Computed values

Crystal, Case, Theory, Remark, Bond length Zr-O [Å], Bond length Zr-N [Å], Shortest bond length Zr-C [Å], Longest bond length Zr-C [Å], Shortest bond length Zr-O (to the surface) [Å], Longest bond length Zr-O (to the surface) [Å]
"hydroxylated monoclinic HfO2(-111), with 2.3 terminal OH and 2.3 bridging OH per nm²", "Zr atom (in C7H12NOZr; bonded to O, N and 5 C, and to 2 O of the surface) of the adsorbed product of the step O-Zr(C5H5)(NMe2)2* + H2O → O-Zr(C5H5)(NMe2)(OH)* + HNMe2 (earlier: ZrCp(NMe2)3 binds at O-H and loses NMe2 as HNMe2), coverage 0.76 per nm²", r²SCAN+rVV10, the product may have lower forms, 2.13, 2.21, 2.56, 2.59, 1.94, 2.20